Calculations on germanium (space group Fd-3m) with a substitutional silicon concentration of 1.4×10²¹ atoms/cm³ (3.12 at.%) (periodic array of neutral dopants, at the undoped r2SCAN lattice, no spin-orbit coupling, conduction band edge taken at L) with HSE06 on r2SCAN geometries (remark: not checked against measurements) yield an impurity scattering potential for electrons (rms matrix element times cell volume) at q = 1.11 Å⁻¹ and 0.03 eV from the conduction band edge of 19 eV Å³.
With HSE06 on r2SCAN geometries, we obtain for InP (F-43m) at a substitutional Te doping level of 7.3×10²⁰ cm⁻³ (P-site dopant fraction x = 3.7%) (periodic array of neutral dopants, at the undoped r2SCAN+rVV10 lattice, no spin-orbit coupling) (remark: not checked against measurements) an impurity scattering potential for electrons (rms matrix element times cell volume) at q = 0.62 Å⁻¹ and 0.83 eV from the conduction band edge of 34 eV Å³.
With TASK on r2SCAN geometries, we obtain for Si-doped SnO$_{2}$ (P42/mnm, 6.25% of Sn sites substituted, 1.7×10²¹ cm⁻³) (periodic array of neutral dopants, at the undoped r2SCAN lattice, no spin-orbit coupling) (remark: not checked against measurements) an impurity scattering potential for electrons (rms matrix element times cell volume) at q = 0.82 Å⁻¹ and 1.90 eV from the conduction band edge of 49 eV Å³.
With HSE06 on r2SCAN geometries, we obtain for 1.56 at.% Bi-substituted Si (Fd-3m, impurity density 7.7×10²⁰ cm⁻³) (periodic array of neutral dopants, at the undoped r2SCAN lattice, no spin-orbit coupling) (remark: not checked against measurements) an impurity scattering potential for electrons (rms matrix element times cell volume) at q = 0.58 Å⁻¹ and 0.04 eV from the conduction band edge of 42 eV Å³.
Calculations on ZnO (P63mc) with Be on 6.25% of the Zn sites (2.6×10²¹ cm⁻³) (periodic array of neutral dopants, at the undoped r2SCAN lattice, no spin-orbit coupling) with LAK on r2SCAN geometries (remark: not checked against measurements) yield an impurity scattering potential for electrons (rms matrix element times cell volume) at q = 0.60 Å⁻¹ and 1.05 eV from the conduction band edge of 34 eV Å³.
With LAK on r2SCAN geometries, we obtain for 4H-SiC (P63mc) with a substitutional P concentration of 1.0×10²¹/cm³ (2.08% of C lattice sites) (periodic array of neutral dopants, site beside 4 Si (hexagonal), at the undoped r2SCAN lattice, site symmetry 3m, no spin-orbit coupling) (remark: not checked against measurements; another form is close in energy, and other methods may prefer it) an impurity scattering potential for electrons (rms matrix element times cell volume) at q = 1.18 Å⁻¹ and 0.00 eV from the conduction band edge of 57 eV Å³.
With DFT (r2SCAN), we obtain for ZnO (space group P6_3mc) doped with 5.9×10²⁰ cm⁻³ of Hf replacing 1.39% of the Zn atoms (periodic array of neutral dopants, at the undoped r2SCAN lattice, no spin-orbit coupling) (remark: not checked against measurements) an impurity scattering potential for electrons (rms matrix element times cell volume) at q = 0.40 Å⁻¹ and 0.54 eV from the conduction band edge of 77 eV Å³.
Calculations on F-doped InGaZnO$_{4}$ (R3m, 1.56% of O sites, 7.7×10²⁰ cm⁻³) (crystal with Ga and Zn in separate layers, periodic array of neutral dopants, site beside 1 Ga and 3 Zn, at the undoped r2SCAN lattice, site symmetry 3m, no spin-orbit coupling) with TASK on r2SCAN geometries (remark: not checked against measurements; another form is close in energy, and other methods may prefer it) yield an impurity scattering potential for electrons (rms matrix element times cell volume) at q = 0.60 Å⁻¹ and 1.09 eV from the conduction band edge of 17 eV Å³.
With TASK on r2SCAN geometries, we obtain for beta-Ga$_{2}$O$_{3}$ (C2/m) containing 1.6×10²¹ chlorine atoms per cubic centimeter in place of 2.78% of its oxygen atoms (periodic array of neutral dopants, site beside 3 Ga (1 of them tetrahedral), at the undoped r2SCAN lattice, site symmetry m, no spin-orbit coupling) (remark: not checked against measurements) an impurity scattering potential for electrons (rms matrix element times cell volume) at q = 0.67 Å⁻¹ and 1.21 eV from the conduction band edge of 36 eV Å³.
With DFT (r2SCAN), we obtain for Mg-doped InGaZnO$_{4}$ (R3m, 6.25% of Zn sites, 7.7×10²⁰ cm⁻³) (crystal with Ga and Zn in separate layers, periodic array of neutral dopants, at the undoped r2SCAN lattice, no spin-orbit coupling) (remark: not checked against measurements) an impurity scattering potential for electrons (rms matrix element times cell volume) at q = 0.60 Å⁻¹ and 1.09 eV from the conduction band edge of 18 eV Å³.
Calculations on the P-4m2 phase of Si$_{3}$Ge with carbon substituted for 6.25% of its germanium atoms (7.5×10²⁰ dopants per cm³) (ordered alloy, periodic array of neutral dopants, at the undoped r2SCAN lattice, no spin-orbit coupling) with DFT (r2SCAN) (remark: not checked against measurements) yield an impurity scattering potential for electrons (rms matrix element times cell volume) at q = 0.57 Å⁻¹ and 0.21 eV from the conduction band edge of 12 eV Å³.
With HSE06 on r2SCAN geometries, we obtain for rhombohedral InGaZnO$_{4}$ (R3m) with Ti substituting for 11.1% of the Ga (1.4×10²¹ dopants per cm³) (crystal with Ga and Zn in separate layers, periodic array of neutral dopants, at the undoped r2SCAN lattice, no spin-orbit coupling) (remark: not checked against measurements) an impurity scattering potential for electrons (rms matrix element times cell volume) at q = 0.73 Å⁻¹ and 1.51 eV from the conduction band edge of 95 eV Å³.